DFT (PBEsol) gives CoMn2Ni (space group P4/mmm) (on the lattice of CoPt2Ni) a lowest zone-center optical phonon frequency (negative if imaginary) of 115.0 cm-1.